| formula | space group | system | method | remark | result |
|---|---|---|---|---|---|
| NbW₃S₈ | Pmm2, no. 25 | neutral tungsten monovacancy (site 3 of 3), 24-atom cell, from the pure elements | MACE-MPA-0 (machine-learned potential) | doubtful: it includes the strain energy of another functional's geometry | formation energy 4.40 eV |
| ordered Ge₀.₅Si₀.₅O₂ | P2₁/c, no. 14 | - | GGA-PBE | - | shear modulus (Hill average) 156.7 GPa; Young's modulus (Hill average) 384.2 GPa |
| Ca8SCl15 | Cm | far pair | revPBE+D3(BJ) | - | net spin moment of the cell 2 μB; largest spin moment on one atom 0.484 μB |
| ordered MoS₁.₅Se₀.₅ | Pm, no. 6 | nanosheet, 2 layers | DFT-LDA | doubtful | ionization potential 4.90 eV |
| ordered W₀.₈Mo₀.₂N | P6̄m2, no. 187 | neutral nitrogen monovacancy (site 2 of 3), 40-atom cell, from the pure elements | GGA-PBEsol | - | formation energy 0.34 eV |
| Cs2PdI2F4 | C2/m | (100) surface, 4.4 Å film | GGA-PBE | - | surface energy 0.12 J/m2 |
| BiSb₃S₃Te₃ | Cm, no. 8 | nanosheet, 2 layers | HSE06@PBE | doubtful: the step to a band edge, which was taken from another method's bands, may not hold here | theoretical band gap 0.55 eV |
| Ti₂VCN₂ (101̄0) surface | P3̄m1, no. 164 | 7.8 Å film | vdW-DF-cx | doubtful | work function 3.67 eV |